Simulation summary

DD-PBE0 on HSE06 geometries gives Al on Hf's site next to Nb on Hf's site in monoclinic HfO2 (P21/c) (charge +1, spin 1/2, about C1 symmetry, nucleus: Hf with 7 O at 2.03 to 2.28 Å, 2.28 Å from the atom with the most spin) (remark: a lower, rearranged state exists; the isotropic part lacks core polarization) an isotropic component of the ¹⁷⁷Hf hyperfine tensor of -14.4 MHz and a dipolar ¹⁷⁷Hf hyperfine coupling constant T (A∥ = a_iso + 2T) of -0.74 MHz.